First-principles data

Crystal & Space group & Method & Nearest neighbours (Ag–Cl) [Å] & Nearest neighbours (Pu–Cl) [Å] & Nearest neighbours (Ca–Cl) [Å] \\
\hline
CaAg2PuCl8 & P2/m & r²SCAN+U & 2.63 & 2.63 & 2.66 \\